DFT results

DFT (r2SCAN) gives monoclinic Sr3Ga2S6 in C2/c a m*_DOS (electrons) of 1.0 mₑ, an effective density of states in the conduction band at 300 K of 2.6e+19 cm⁻³, an energy separation between the two lowest conduction bands of 0.19 eV, an effective hole mass of 1.5 mₑ, a density-of-states mass md* for holes of 1.6 mₑ and a NV (300 K) of 4.8e+19 cm⁻³.